Simulation summary

Within SevenNet-0+D3(BJ) (machine-learned potential), Ba3O9Pb2Zr in P-3m1 is found to have a formation energy of -2.34 eV/atom. Within DFT (PBE), wurtzite GaAs in P63mc is found to have a formation energy of -0.34 eV/atom. Experimentally, GaAs (F-43m) has a formation enthalpy of -71 kJ/mol, or -0.368 eV/atom (298 K). In4AlN3Sb2 in R3m was studied in PET-OMat-S (machine-learned potential), where its formation energy equals -0.12 eV/atom. Within MACE-MPA-0 (machine-learned potential), LaNbO6Pb2 in Pmm2 is found to have a formation energy of -2.32 eV/atom.